Mg2ZnO3 (P-3m1, no. 164), calculated at 300 K by DFT-r2SCAN -> κ_ph 13 W/(m K), isotopically pure κ_ph 13 W/(m K), κ_L at 100 nm grain size 8.8 W/(m K), lattice thermal diffusivity 3.7 mm²/s, isochoric volumetric heat capacity 3.41 MJ/(m³ K), anharmonic linewidth/frequency (heat-capacity-weighted, %) 1.9
BaSbBr (P21/m), at 300 K by r²SCAN+rVV10 (remark: metallic, and in good metals electrons carry most of the heat; the lattice part leaves out scattering by electrons, so may be too high) -> κ_L,a 2.9 W/(m K), κ_L,b 3.5 W/(m K), phonon thermal conductivity parallel to c 1.9 W/(m K)